Task: estimate the harmonic transition-state theory on r2SCAN+rVV10//rev-vdW-DF2 result for the reaction Al(acac)(CH3)2* → Al(acac)(CH3)* + CH3* on Mo(321) (acac: acetylacetonate) (remark: the same calculation in rev-vdW-DF2 missed its lab check on barriers; a stray imaginary mode, so a lower structure may lie near; the barrier may be far too high, as the path may not begin at the reactant's lowest pose; no saddle was found on the path).
Answer: log10 of the forward rate constant in s⁻¹ at 200 °C 6.9, log10 of the forward rate constant in s⁻¹ at 300 °C 8.0, log10 of the forward rate constant in s⁻¹ at 400 °C 8.8, 300 °C reverse rate constant per site at unit coverages, log10(k/s⁻¹) 3.4 and log10 of the reactive sticking coefficient at 300 °C 0.0

Task: estimate the hybrid DFT (HSE06) result for interstitial O in a stack of amorphous Al2O3 between TiN(001) electrodes (2.0 Å from the electrode's outer plane at interface 2, 8.6×10¹³ per cm²) (remark: one site in one model; includes a wider rearrangement of the stack; not checked against measurements).
Answer: defect formation energy at the electrode Fermi level, referenced to O2 molecules -4.25 eV

Task: estimate the transition-state theory on optB88-vdW//r2SCAN+rVV10 result for (benzene)(1,3-cyclohexadiene)ruthenium adsorbed on a full inhibitor layer of acetic acid (bound by AcOH + OH* → C2H3O2* + H2O; 3.4 per nm²), less one molecule per cell, on amorphous SiO2 with 4.1×10¹⁴ OH/cm² (1.45 nm² supercell, gas pressure 10 Pa) (remark: not checked against measurements; one patch of a glass that a learned potential made; the slab has a lower form; with estimated vibrations).
Answer: log10 of the equilibrium fractional coverage by the intact molecule at 250 °C, ignoring reactions -5.9

Q: What does PBE0-D3(BJ) give for the gas-phase reaction InCl3(OMe2) → InCl3 + Me2O?
A: The r(In-O), leaving ligand, reactant geometry is 2.258 Å, the total Wiberg-Mayer bond order to the leaving ligand is 0.29, the relaxed force constant of the dissociating bond is 84 N/m, the Bader fragment charge of the leaving ligand before dissociation is 0.07 e and the bond snapping energy (electronic, unrelaxed fragments) is 113 kJ mol⁻¹.

Q: What does LAK give for LiCaGe2 (space group Pnma) (r2SCAN-optimized geometry with lattice parameters b < a < c)?
A: The average carrier speed at the Fermi level is 4.65 ×10⁵ m/s.

Q: What does HSE06 (partly with r2SCAN force constants) + T-matrix and Boltzmann transport give for the O vacancy in monoclinic hafnium dioxide (space group P21/c) (threefold-coordinated O site, +2 charge state, free-carrier scattering neglected, defect concentration 1×10²⁰ cm⁻³, directionally averaged) (remark: the same calculation in r2SCAN missed its lab check on dopants that give free carriers; the defect's scattering is probably a little low; the host's anharmonic force constants fit less well than usual; a lower structure may have been missed; this charge state may not be the stable one)?
A: The drop in κ_lat at T = 300 K is 18 % and the extra thermal resistivity at T = 300 K is 17 m K/kW.

Task: estimate the HISS result for a single N-for-O substitution in amorphous-phase InGaZnO4 (O site originally coordinated by Ga (1.82 Å), Zn (2.01 Å) and In (2.11 Å)) (remark: a learned potential made the glass; not checked against measurements, and a related check on crystals missed; one site in one model).
Answer: energy of the oxygen vacancy filling reaction with half a molecule of N2 (defect charge 0 unfilled and -1 filled, Fermi level at the conduction band minimum, negative if favoured) -0.52 eV and energy of the oxygen vacancy filling reaction with half a molecule of N2 (defect charge +2 unfilled and -1 filled, Fermi level at the conduction band minimum, negative if favoured) -1.49 eV

Q: What does DFT (r2SCAN) give for Al-doped polar orthorhombic Hf0.5Zr0.5O2 (Pca2₁) with Al on 6.25% of cation sites and charge-compensating vacancies on 1.56% of O sites (+1% biaxially strained (111) film, disorder represented by a single Hf15Zr15Al2O63 SQS, concerted polarization flip via Pbcm as the oxygens pass between cations from one side of their plane to the other) (remark: not checked against measurements)?
A: The switching barrier Eb is 166.3 meV per formula unit, the energy offset of the reversed-polarization state from the starting state, without dopant migration is 13.4 meV per formula unit and the half of the polarisation reversal 2P_s along the c-axis is 76.3 μC/cm².

Task: estimate the HSE06+rVV10 on r2SCAN+rVV10 geometries result for single Ti atom on suspended 1H-MoS2 monolayer with a 21.8° 5-7 tilt grain boundary having Mo-Mo bonds (remark: the same calculation in r2SCAN+rVV10 missed its lab check).
Answer: E_ads at the most favorable site, referenced to the isolated atom, positive for binding 5.93 eV, transition-state energy relative to the isolated atom, for passage through the sheet -4.82 eV, relative energy of the deepest site (zero: adatom on pristine sheet) -3.71 eV and energy at the through-sheet saddle point with respect to an adatom on the defect-free sheet -2.60 eV

Q: What does RPBE-D3//r2SCAN+rVV10 give for MeOH adsorbed on amorphous Al2O3 with 7.2 OH per nm² (0.90 intact molecules per nm²) (remark: not checked against measurements; one small patch, and a learned potential made the glass; the surface is metastable, as it has a lower form)?
A: The E_ads (negative for stable adsorption) is -0.90 eV.

Task: estimate the rev-vdW-DF2 result for decomposition of adsorbed CNH to adsorbed NH and adsorbed atomic carbon on Al/Sc-terminated Al3Sc(111) (remark: not checked against measurements; an adsorbed atom has sunk below the surface).
Answer: reaction energy with each species adsorbed separately -1.79 eV

Task: estimate the DFT (r2SCAN) result for oxygen interstitial in a-Ga2O3 (charge 0, as a peroxide ion, with O bonded to Ga at 1.88 Å, Ga at 2.08 Å, and O bonded to Ga at 1.88 Å, Ga at 2.01 Å) (remark: a learned potential made the glass).
Answer: bond length d(O-O) 1.472 Å, harmonic wavenumber of the highest localised defect vibration (host immobilised) 910 cm⁻¹ and ⟨q_Bader⟩ of those O atoms -0.71 e